a (010)-oriented VHfO₄ surface in Cmmm (film 9.9 angstroms in thickness) was studied in r²SCAN, where its E_vac − E_F equals 5.14 eV.
Within GGA-PBEsol, a (100)-oriented AlFe₂B₂ MAB phase surface (film 4.3 angstroms in thickness) is found to have an E_vac − E_F of 4.78 eV.
Within PBE+D3, a (11-20)-oriented Al₂SrSi₂ surface in P-3m1 (film 6.3 angstroms in thickness) is found to have an E_vac − E_F of 3.80 eV.
The (100) surface of PdNiGe in P4/nmm (5.5 Å film) was studied in GGA-PBE, where its E_vac − E_F equals 4.57 eV.
Within GGA-PBEsol, the (100) surface of IrCoGe2 in P21 (4.7 Å film) is found to have an E_vac − E_F of 4.64 eV.
a (110)-oriented RuOsB₄ surface in Pmm2 (film 9.7 angstroms in thickness) was studied in GGA-PBEsol, where its E_vac − E_F equals 5.47 eV.
Within r²SCAN, the (100) surface of ZrTiCoSi2 in I-4m2 (7.6 Å film) (remark: doubtful) is found to have an E_vac − E_F of 4.04 eV.
Within revPBE, a (010)-oriented NiCoGeSi surface in Pmc2₁ (film 11.6 angstroms in thickness) is found to have an E_vac − E_F of 3.88 eV.
a (11-20)-oriented Cd₃S₂Te surface in P-3m1 (film 6.0 angstroms in thickness) was studied in GGA-PBE, where its E_vac − E_F equals 4.93 eV.
The (100) surface of Cu2AlN2I in I-4m2 (5.7 Å film) was studied in GGA-PBE, where its E_vac − E_F equals 5.02 eV.
Within PBE+rVV10L, a (001) film of TiAl4 (about 10 Å thick ({310} on the underlying cubic axes), with Ga for the outermost Al) is found to have an E_vac − E_F of 4.12 eV.
The (11-20) surface of Ti2C in R-3m (4.6 Å film) was studied in GGA-PBE, where its E_vac − E_F equals 3.26 eV.